DFT results

[MACE-MPA-0 (machine-learned potential)] BaSr2Au3Zn6Ga3 (Fmm2): elastic Debye temperature θ_D = 185.6 K